[HSE06 hybrid DFT] Cd₂ZnTe₃ [Cc, No. 9]: calculated minimum direct band gap = 1.76 eV, calculated band gap with SOC = 1.47 eV
[r2SCAN meta-GGA] ScPd₅Au₄ [Cmmm, No. 65], (151)-oriented surface: E_surf = 1.26 J/m2
[vdW-DF3-opt2] Pb₅Sn₅Se₉S [Cm, No. 8]: E_f = -0.49 eV atom⁻¹
[r2SCAN meta-GGA] InAl₃P₄ [I4̄2m, No. 121], (103)-oriented surface: E_surf = 1.15 J/m2
[r2SCAN+rVV10] Cs₂NH₂ [C2, No. 5], (201̄)-oriented surface (remark: perhaps lowered by a distortion): E_surf = 0.08 J/m2
[r2SCAN meta-GGA] zircon-type AmSiO₄: shear modulus μ = 61 GPa, E-modulus = 162 GPa
[optB86b-vdW] Sb₁₆IF₄₇ [Cm, No. 8], non-spin-polarized: mass density = 4.59 g/cm³
[r2SCAN meta-GGA] AlSb [F4̄3m, No. 216], (100)-oriented surface: E_surf = 0.88 J/m2